DFT results

Q: What does DFT-PBEsol give for interstitial Cu in HfZrO4 (Pc) (an ordered alloy, in the lowest form on its migration path) (remark: a rival form or path lies close; not checked against measurements)?
A: The minimum eigenvalue of the elastic dipole tensor P(q = +1), electron chemical potential at the VBM (positive for a defect that expands the host) is 8.9 eV, the elastic dipole tensor, middle principal component, q = +1, EF at VBM, positive if the defect expands the lattice is 9.9 eV and the highest principal component of the elastic dipole tensor, P_max (charge state +1, Fermi level at the valence band maximum, positive for expansion of the host) is 14.8 eV.

Task: estimate the DFT-PBEsol result for an In–vacancy defect pair (InCo–VCo) in fluorite-type CoSi2 (Fm-3m) (in the lowest-energy configuration along its migration path) (remark: not checked against measurements).
Answer: P_min, lowest principal value of the elastic dipole tensor Pij (P > 0 for expansion) 11.7 eV, median of the three elastic dipole tensor eigenvalues (positive when the crystal tends to expand) 15.7 eV and highest principal component of the elastic dipole tensor, P_max (positive for expansion of the host) 15.7 eV

Q: What does DFT-HSE06 give for a Cu–vacancy defect pair (CuZn–VZn) in ZnO (most stable configuration of each charge state) (remark: not checked against measurements)?
A: The minimum eigenvalue of the elastic dipole tensor P(q = -1), electron chemical potential at the VBM (positive for a defect that expands the host) is -0.6 eV, the elastic dipole tensor, middle principal component, q = -1, EF at VBM, positive if the defect expands the lattice is 0.3 eV and the highest principal component of the elastic dipole tensor, P_max (charge state -1, Fermi level at the valence band maximum, positive for expansion of the host) is 1.6 eV.

Task: estimate the DFT-HSE06 result for a F interstitial defect (F(i)) in 4H-SiC (P6_3mc) (most stable configuration of each charge state) (remark: not checked against measurements).
Answer: minimum eigenvalue of the elastic dipole tensor P(q = +1), electron chemical potential at the VBM (positive for a defect that expands the host) 7.0 eV, elastic dipole tensor, middle principal component, q = +1, EF at VBM, positive if the defect expands the lattice 7.6 eV and highest principal component of the elastic dipole tensor, P_max (charge state +1, Fermi level at the valence band maximum, positive for expansion of the host) 28.9 eV

Q: What does DFT-HSE06 give for interstitial H in HfO2 (Pca21) (in its lowest form at each charge) (remark: not checked against measurements)?
A: The minimum eigenvalue of the elastic dipole tensor P(q = +1), electron chemical potential at the VBM (positive for a defect that expands the host) is -1.8 eV, the elastic dipole tensor, middle principal component, q = +1, EF at VBM, positive if the defect expands the lattice is 3.6 eV and the highest principal component of the elastic dipole tensor, P_max (charge state +1, Fermi level at the valence band maximum, positive for expansion of the host) is 5.3 eV.

Task: estimate the DFT-r2SCAN result for a Sb-on-N substitution (SbN) in GaN (most stable configuration of each charge state) (remark: not checked against measurements).
Answer: P_min (q = 0), lowest principal value of the elastic dipole tensor Pij (P > 0 for expansion) 29.7 eV, median of the three elastic dipole tensor eigenvalues for the defect with charge 0 (positive when the crystal tends to expand) 29.7 eV and largest eigenvalue of the defect force-dipole tensor at charge 0 (positive when the defect expands the lattice) 30.8 eV

Task: estimate the DD-r2SCAN result for Li on Ga's site in beta-Ga2O3 (C2/m) (in its lowest form at each charge) (remark: the supercell may bias an open shell's anisotropy; not checked against measurements).
Answer: P_min (q = 0), lowest principal value of the elastic dipole tensor Pij (P > 0 for expansion) 1.3 eV, median of the three elastic dipole tensor eigenvalues for the defect with charge 0 (positive when the crystal tends to expand) 2.3 eV and largest eigenvalue of the defect force-dipole tensor at charge 0 (positive when the defect expands the lattice) 5.1 eV

Task: estimate the DFT-r2SCAN result for Al on Si's site next to Ga on Si's site in diamond cubic Si (Fd-3m) (in its lowest form at each charge).
Answer: minimum eigenvalue of the elastic dipole tensor P(q = -1), electron chemical potential at the VBM (positive for a defect that expands the host) 0.3 eV, elastic dipole tensor, middle principal component, q = -1, EF at VBM, positive if the defect expands the lattice 7.5 eV and highest principal component of the elastic dipole tensor, P_max (charge state -1, Fermi level at the valence band maximum, positive for expansion of the host) 7.5 eV

Q: What does DFT-r2SCAN give for S on O's site in monoclinic ZrO2 (P21/c) (in its lowest form at each charge) (remark: not checked against measurements)?
A: The P_min (q = 0), lowest principal value of the elastic dipole tensor Pij (P > 0 for expansion) is -4.4 eV, the median of the three elastic dipole tensor eigenvalues for the defect with charge 0 (positive when the crystal tends to expand) is 6.5 eV and the largest eigenvalue of the defect force-dipole tensor at charge 0 (positive when the defect expands the lattice) is 21.4 eV.

Task: estimate the DFT-r2SCAN result for a W–F defect pair (W(In)–F(i)) in ZnGaInO4 (P2/m) (ordered cation arrangement, most stable geometry at each charge q) (remark: the supercell may bias an open shell's anisotropy; not checked against measurements).
Answer: minimum eigenvalue of the elastic dipole tensor P(q = +1), electron chemical potential at the VBM (positive for a defect that expands the host) 4.5 eV, elastic dipole tensor, middle principal component, q = +1, EF at VBM, positive if the defect expands the lattice 4.8 eV and highest principal component of the elastic dipole tensor, P_max (charge state +1, Fermi level at the valence band maximum, positive for expansion of the host) 13.6 eV

Task: estimate the DFT-HSE06 result for a Hg-on-Mg substitution (HgMg) in MgO (most stable configuration of each charge state) (remark: the supercell may bias an open shell's anisotropy; not checked against measurements).
Answer: minimum eigenvalue of the elastic dipole tensor P(q = +1), electron chemical potential at the VBM (positive for a defect that expands the host) 8.9 eV, elastic dipole tensor, middle principal component, q = +1, EF at VBM, positive if the defect expands the lattice 8.9 eV and highest principal component of the elastic dipole tensor, P_max (charge state +1, Fermi level at the valence band maximum, positive for expansion of the host) 15.6 eV

Q: What does DD-r2SCAN give for a Ta-on-Al substitution (TaAl) in corundum (Al2O3) (most stable configuration of each charge state) (remark: not checked against measurements)?
A: The minimum eigenvalue of the elastic dipole tensor P(q = +2), electron chemical potential at the VBM (positive for a defect that expands the host) is 11.3 eV, the elastic dipole tensor, middle principal component, q = +2, EF at VBM, positive if the defect expands the lattice is 11.3 eV and the highest principal component of the elastic dipole tensor, P_max (charge state +2, Fermi level at the valence band maximum, positive for expansion of the host) is 26.8 eV.

Task: estimate the DFT-r2SCAN result for a Cr interstitial defect (Cr(i)) in β-Si3N4 (in the lowest-energy configuration along its migration path) (remark: the supercell may bias an open shell's anisotropy; not checked against measurements).
Answer: minimum eigenvalue of the elastic dipole tensor P(q = +1), electron chemical potential at the VBM (positive for a defect that expands the host) 2.3 eV, elastic dipole tensor, middle principal component, q = +1, EF at VBM, positive if the defect expands the lattice 6.5 eV and highest principal component of the elastic dipole tensor, P_max (charge state +1, Fermi level at the valence band maximum, positive for expansion of the host) 6.5 eV

Task: estimate the DFT-HSE06 result for a Cd-on-Al substitution (CdAl) in AlN (most stable configuration of each charge state) (remark: not checked against measurements).
Answer: P_min (q = 0), lowest principal value of the elastic dipole tensor Pij (P > 0 for expansion) 9.9 eV, median of the three elastic dipole tensor eigenvalues for the defect with charge 0 (positive when the crystal tends to expand) 15.2 eV and largest eigenvalue of the defect force-dipole tensor at charge 0 (positive when the defect expands the lattice) 15.2 eV

Q: What does DFT-HSE06 give for an As–vacancy defect pair (AsSi–VO) in α-quartz SiO2 (P3_221) (most stable configuration of each charge state) (remark: the supercell may bias an open shell's anisotropy; not checked against measurements)?
A: The P_min (q = 0), lowest principal value of the elastic dipole tensor Pij (P > 0 for expansion) is -1.9 eV, the median of the three elastic dipole tensor eigenvalues for the defect with charge 0 (positive when the crystal tends to expand) is -1.2 eV and the largest eigenvalue of the defect force-dipole tensor at charge 0 (positive when the defect expands the lattice) is 2.1 eV.

Task: estimate the DD-r2SCAN result for a F–vacancy defect pair (FO–VIn) in cubic In2O3 (most stable configuration of each charge state) (remark: not checked against measurements).
Answer: minimum eigenvalue of the elastic dipole tensor P(q = -2), electron chemical potential at the VBM (positive for a defect that expands the host) 4.5 eV, elastic dipole tensor, middle principal component, q = -2, EF at VBM, positive if the defect expands the lattice 6.4 eV and highest principal component of the elastic dipole tensor, P_max (charge state -2, Fermi level at the valence band maximum, positive for expansion of the host) 12.0 eV

Q: What does DFT-HSE06 give for a P–O defect pair (P(Ge)–O(i)) in Ge (most stable configuration of each charge state)?
A: The minimum eigenvalue of the elastic dipole tensor P(q = +1), electron chemical potential at the VBM (positive for a defect that expands the host) is 0.0 eV, the elastic dipole tensor, middle principal component, q = +1, EF at VBM, positive if the defect expands the lattice is 0.3 eV and the highest principal component of the elastic dipole tensor, P_max (charge state +1, Fermi level at the valence band maximum, positive for expansion of the host) is 13.3 eV.

Task: estimate the DFT-HSE06 result for Ge on Ga's site next to a vacancy of Ga in zinc-blende GaAs (F-43m) (in the lowest form on its migration path) (remark: the same calculation in r2SCAN missed its lab check).
Answer: minimum eigenvalue of the elastic dipole tensor P(q = -2), electron chemical potential at the VBM (positive for a defect that expands the host) -7.3 eV, elastic dipole tensor, middle principal component, q = -2, EF at VBM, positive if the defect expands the lattice -7.1 eV and highest principal component of the elastic dipole tensor, P_max (charge state -2, Fermi level at the valence band maximum, positive for expansion of the host) -6.4 eV

Task: estimate the RPBE result for S on Cu's site in theta-CuAl2 (I4/mcm) (remark: not checked against measurements).
Answer: P_min, lowest principal value of the elastic dipole tensor Pij (P > 0 for expansion) 2.8 eV, median of the three elastic dipole tensor eigenvalues (positive when the crystal tends to expand) 5.4 eV and highest principal component of the elastic dipole tensor, P_max (positive for expansion of the host) 8.1 eV

Task: estimate the HSEsol result for a Zn-on-Si substitution (ZnSi) in sinoite (Si2N2O) (most stable configuration of each charge state) (remark: not checked against measurements).
Answer: minimum eigenvalue of the elastic dipole tensor P(q = -2), electron chemical potential at the VBM (positive for a defect that expands the host) 8.9 eV, elastic dipole tensor, middle principal component, q = -2, EF at VBM, positive if the defect expands the lattice 13.3 eV and highest principal component of the elastic dipole tensor, P_max (charge state -2, Fermi level at the valence band maximum, positive for expansion of the host) 17.3 eV